Compound & Theory & Remark & Result & expt. \\
\hline
K (110)/MgO (001) & r2SCAN+rVV10 & this method failed a lab check: a work of adhesion's change between two substrates & work of separation (WoS) 0.19 J m-2; effective work of adhesion min(W_sep, 2γ_metal) 0.19 J m-2; angle of contact 64 deg & - \\
MoSi2 on AlN(10-10) & r2SCAN & - & interface energy per unit area 2.60 J m-2 & - \\
Y3Si5 on ZnSe(110) & r2SCAN & - & interface energy per unit area -0.51 J m-2 & - \\
InAlN (In content 12.5%)/AlGaN (Al content 37.5%) heterojunction grown on AlN(0001) & HSE06 with spin–orbit coupling & - & conduction band lineup (second layer measured from the first layer) -0.147 eV; calculated bandgap of the first layer 4.462 eV; calculated bandgap of the second layer 4.133 eV & - \\
monoclinic La₂SiO₅ (100)/M-NdNbO₄ (221̄) & r2SCAN+rVV10 with HSE06 band edges & 4f levels left out & valence band lineup (film measured from the substrate) 0.10 eV; conduction band lineup (film measured from the substrate) 1.16 eV & - \\
In₂AsP (001) covered by Na & r2SCAN & - & interface energy per unit area -0.69 J m-2 & - \\
In2Se3-oct on SiH & r2SCAN+rVV10 with HSE06 band edges & unreliable, as it has next to no gap; this method failed a lab check: barrier for holes & valence band lineup (bottom layer measured from the top layer) 1.179 eV & - \\
AuZn on InP(001) & r2SCAN with HSE06 band edges & this method failed its lab check & n-type barrier height 0.56 eV; p-type barrier height 0.78 eV & - \\
InP (001) covered by ScSb & r2SCAN & - & interface energy per unit area -0.13 J m-2 & - \\
AlGaN₂ (0001̄) covered by Ta₂Co & r2SCAN & - & interface energy per unit area 0.93 J m-2 & - \\
Si (110) covered by ScCu₂Ga & r2SCAN & - & interface energy per unit area 0.46 J m-2 & - \\
4H-SiC (0001) covered by MgPd & r2SCAN with HSE06 band edges & this method failed its lab check & n-type barrier height 1.42 eV; p-type barrier height 1.72 eV & - \\
Pd (111)/Sc₂O₃ (110) & r2SCAN+rVV10 & this method failed a lab check: a work of adhesion's change between two substrates & work of separation (WoS) 1.39 J m-2; effective work of adhesion min(W_sep, 2γ_metal) 1.39 J m-2; angle of contact 105 deg & - \\
cubic Si (100)/cubic GaSb (100) & r2SCAN+rVV10 with HSE06 band edges & - & valence band lineup (film measured from the substrate) -0.39 eV; conduction band lineup (film measured from the substrate) 0.11 eV & the interface of Si with GaSb: valence band offset 0.05 eV (in size, (110) face, amorphous Si on GaSb(110), staggered gaps, photoemission), conduction band offset 0.49 eV (in size, (110) face, amorphous Si on GaSb(110), staggered gaps, photoemission) \\
Mg₀.₃₇₅Cd₀.₀₆₂₅Zn₀.₅₆₂₅O/MgZnO (Mg content 18.75%) heterojunction grown on In₀.₃₁₂₅Al₀.₆₈₇₅N(0001) & HSE06 with spin–orbit coupling & this method failed a lab check: barrier for holes & valence band lineup (first layer measured from the second layer) -0.170 eV & - \\
diamond (001) covered by YNi & r2SCAN & - & interface energy per unit area 2.47 J m-2 & - \\